## Cu2PbGeS2Se2 [C2, No. 5]
PBEsol results
remark: doubtful: it relaxed to a cell whose proportions differ from the given one's by over 8%
enthalpy of formation: -0.29 eV per atom

## intermetallic V2NiRh [Cmcm, No. 63]
PBEsol results
D(E) averaged from about 0.2 eV below to about 0.2 eV above E_F: 1.087 states/eV per atom

## intermetallic NiAg7 [I4/mmm, No. 139]
optB86b-vdW results
enthalpy of formation: 0.08 eV per atom

## Mg2Sb2O7 [C2/m, No. 12]
SevenNet-0 (machine-learned potential) results
lowest zone-centre optic mode frequency (negative when imaginary): 18.65 cm^-1

## CdI2-type NiO2, -1.6% uniaxial strain along [1-100]
PBEsol+DMFT results
largest screened d-shell local moment in the paramagnetic phase: 0.056 Bohr magnetons
maximum short-time (τ = 0) d-shell moment: 1.189 Bohr magnetons

## Mn2FeCoN4 (manganese iron cobalt nitride) [I-4, No. 82]
SevenNet-0 (machine-learned potential) results
enthalpy of formation: -0.20 eV per atom

## In3Ga4SbAs6 [R3m], +2% biaxial strain in the (0001) plane
r2SCAN results
a-axis length: 4.275 Å
lattice parameter c: 71.29 Å
calculated density: 5.273 g/cm3
mean distance to the closest neighbouring atom: 2.522 Å
shortest Sb–X distance (X in the first shell): 2.632 Å
distance from antimony to the furthest atom in its first coordination sphere: 2.829 Å

## W4AuGeC2 [P-6m2, No. 187], on the lattice of Cr4AuGeC2
PBEsol results
bulk modulus: 482 GPa

## AgZnCdTlS4 [C2, No. 5]
HSE06 results
volume: 24.1 A^3/atom

## KBaGeO3F [P-6m2, No. 187]
r2SCAN results
remark: doubtful
m_h* (harmonic average over directions): 1.879 mₑ

## LaPtAs (lanthanum platinum arsenide) [I4_1md, No. 109]
LDA results
D(E) averaged from about 0.2 eV below to about 0.2 eV above E_F: 0.493 states/eV per atom

## GeSn8C3 [P3m1, No. 156]
PBEsol results
D(E) averaged from about 0.4 eV below to about 0.4 eV above E_F: 0.394 states/eV per atom